r2SCAN predicts that Ca5Se4Te (I4/m) (-1% biaxial strain in the (001) plane) has a volume of 27.0 Å³/atom.
optB88-vdW predicts that HfTiPd (P4/nmm) (cell parameters taken from HfTiCu) has a computed band gap of 0.00 eV.
SCAN predicts that CaNiRuGe$_{2}$ (I$\bar{4}$m2) (remark: doubtful: it includes the strain energy of another functional's geometry) has a formation energy of -0.63 eV/atom.
PBEsol predicts that MgHgS2 (P3m1) has an elastic constant C13 of 43.32 GPa, an elastic constant C33 of 85.12 GPa, an elastic constant C44 of 14.60 GPa, a Poisson's ratio (Hill average) of 0.372, a longitudinal speed of sound in a polycrystal of 4.000 km/s and a transverse speed of sound in a polycrystal of 1.803 km/s.